Calculated properties

hybrid DFT (HSE06) run on C18H18AuN6NaO2S6 [P-1] finished: calculated min. direct gap = 2.25 eV, calculated electronic band gap Eg with SOC included = 2.28 eV, calculated minimum direct band gap with spin-orbit coupling = 2.28 eV
hybrid DFT (HSE06) run on SrCa(CO3)2 [Pmc21] finished: calculated min. direct gap = 6.85 eV, calculated electronic band gap Eg with SOC included = 6.78 eV
hybrid DFT (HSE06) run on Nb2F13 [P-1] finished: calculated min. direct gap = 3.06 eV
DFT (r2SCAN) run on Y2Zr2O5Se2 [I4/mmm] finished: calculated min. direct gap = 2.09 eV
hybrid DFT (HSE06) run on CsNa2P [Pmmn] finished: calculated min. direct gap = 1.07 eV, calculated electronic band gap Eg with SOC included = 0.98 eV
r2SCAN+U+rVV10 run on C14H28CoN2O12 [P-1] finished: calculated min. direct gap = 2.40 eV
r2SCAN+rVV10 run on TlErMgBr6 [P-31c] (remark: 4f levels left out) finished: calculated min. direct gap = 4.09 eV
hybrid DFT (HSE06) run on AgNbS2 [P63/mmc] finished: calculated min. direct gap = 0.99 eV, calculated electronic band gap Eg with SOC included = 0.00 eV
hybrid DFT (HSE06) run on Ca2Ta2O7 (calcium pyrotantalate) [P21] finished: calculated min. direct gap = 4.95 eV, calculated electronic band gap Eg with SOC included = 4.88 eV, calculated minimum direct band gap with spin-orbit coupling = 4.90 eV
hybrid DFT (HSE06) run on Sr3NiOs2O9 [P-3m1] finished: calculated min. direct gap = 2.40 eV
hybrid DFT (HSE06) run on Ba4SiAs4 [P42/nmc] finished: calculated min. direct gap = 0.95 eV, calculated electronic band gap Eg with SOC included = 0.82 eV
hybrid DFT (HSE06) run on MnCr2Ti3(PO4)6 [P1] finished: calculated min. direct gap = 1.84 eV
hybrid DFT (HSE06) run on CaFe2As2 (Ca122) [I4/mmm] finished: calculated min. direct gap = 0.57 eV
hybrid DFT (HSE06) run on Sr2InRhO6 [P21/c] finished: calculated min. direct gap = 1.51 eV
DFT (r2SCAN) run on K2Pt(IO3)6 [R-3] finished: calculated min. direct gap = 2.94 eV, calculated electronic band gap Eg with SOC included = 2.72 eV
hybrid DFT (HSE06) run on KYGe2Cl8 [P-1] finished: calculated min. direct gap = 4.59 eV, calculated electronic band gap Eg with SOC included = 4.46 eV
hybrid DFT (HSE06) run on Zn3AsI3 [Pm] finished: calculated min. direct gap = 2.51 eV, calculated electronic band gap Eg with SOC included = 2.41 eV, calculated minimum direct band gap with spin-orbit coupling = 2.41 eV
hybrid DFT (HSE06) run on Cs3RuCl6 [C2/m] finished: calculated min. direct gap = 2.25 eV
hybrid DFT (HSE06) run on Na2SrThCl8 [P2/m] finished: calculated min. direct gap = 5.22 eV, calculated electronic band gap Eg with SOC included = 5.21 eV, calculated minimum direct band gap with spin-orbit coupling = 5.21 eV
hybrid DFT (HSE06) run on C14H14Br2N6O [P-1] finished: calculated min. direct gap = 3.79 eV, calculated electronic band gap Eg with SOC included = 3.79 eV
hybrid DFT (HSE06) run on SrLaMnSbO6 [Pc] finished: calculated min. direct gap = 3.41 eV, calculated electronic band gap Eg with SOC included = 3.37 eV
hybrid DFT (HSE06) run on C6H6CrN4S2 [P212121] finished: calculated min. direct gap = 3.08 eV
hybrid DFT (HSE06) run on CsAgMnBr4 [P21/m] finished: calculated min. direct gap = 3.84 eV
hybrid DFT (HSE06) run on AsSeI [P21/c] finished: calculated min. direct gap = 2.11 eV, calculated electronic band gap Eg with SOC included = 2.00 eV, calculated minimum direct band gap with spin-orbit coupling = 2.06 eV
hybrid DFT (HSE06) run on AuPaBr6 [P-1] finished: calculated min. direct gap = 2.77 eV, calculated electronic band gap Eg with SOC included = 2.52 eV, calculated minimum direct band gap with spin-orbit coupling = 2.53 eV
hybrid DFT (HSE06) run on Gd3NbO7 [Cmcm] finished: calculated min. direct gap = 4.23 eV
hybrid DFT (HSE06) run on Cu3V(PO4)4 [Pm] finished: calculated min. direct gap = 1.17 eV
hybrid DFT (HSE06) run on Sr2La2MgTi3O12 [P21/c] finished: calculated min. direct gap = 3.29 eV, calculated electronic band gap Eg with SOC included = 3.28 eV
hybrid DFT (HSE06) run on SrYbZn2O2S2 [P3m1] finished: calculated min. direct gap = 1.12 eV, calculated electronic band gap Eg with SOC included = 0.42 eV, calculated minimum direct band gap with spin-orbit coupling = 0.59 eV
hybrid DFT (HSE06) run on Rb3PrPm2O6 [C2/m] (remark: 4f levels left out) finished: calculated min. direct gap = 4.91 eV
hybrid DFT (HSE06) run on RbMgAsCl6 [P312] finished: calculated min. direct gap = 4.54 eV, calculated electronic band gap Eg with SOC included = 4.40 eV, calculated minimum direct band gap with spin-orbit coupling = 4.42 eV
hybrid DFT (HSE06) run on Ac2NiOsO8 [P-1] finished: calculated min. direct gap = 1.17 eV, calculated electronic band gap Eg with SOC included = 1.08 eV